Li₅Ga₄(0001) (#164) was studied in r²SCAN (remark: on (0001), O next to Li, H to Ga), where its final-state energy for H₂O dissociation onto adjacent sites (r2SCAN) equals -1.79 eV.

CeRuAsN(001) (#129) was studied in r²SCAN (remark: on the Ce side of (001), O next to Ce, H to N), where its final-state energy for H₂O dissociation onto adjacent sites (r2SCAN) equals -1.52 eV.